Al3Li(111) (AuCu3 structure type) with 1 C_ads per cell, 111 Å² surface supercell by PBEsol + Boltzmann transport (remark: the same calculation in r2SCAN missed its lab check on pure metals) => 1 − p, with p the Fuchs specularity parameter (0 for specular reflection) 0.785, slope of film resistivity versus inverse thickness per surface, thick-film limit 11.11 μΩ cm nm, diffuse surface scattering cross section per defect 11.1 Å², excess ρ·t over the clean surface for a normalized defect density of 1 nm⁻² 1.56 μΩ cm nm
amorphous InGaZnO4 generated with a cooling rate of 270 K/ps, In atom (with a share of the trapped electrons; neighbours O at 2.10, 2.11, 2.12 and 2.51 Å; nearest metal Ga at 2.76 Å; 1.8 Å from the defect) at an O vacancy (charge 0; the missing O was bonded to 1 In, 1 Ga and 2 Zn; nearest metals Ga at 1.7 Å, In at 1.8 Å, Zn at 2.5 Å, Zn at 2.6 Å and Ga at 3.4 Å) by LAK ΔSCF on r2SCAN geometries (remark: not checked against measurements; a learned potential made the glass) => In 3d core-level shift (CLS) from the mean In binding energy in the pristine film -0.39 eV